Computed values

Compound	Space group	Case	Theory	Remark	Surface energy σ [J m-2]
SrAu2Cu	R-3m	(10-10) surface, 6.4 Å film	HSE06	doubtful: it includes the strain energy of another functional's geometry	0.88